First-principles data

NiIr4 in No. 71; r2SCAN meta-GGA; density of states within about 0.2 eV of the Fermi level 1.096 states/eV per atom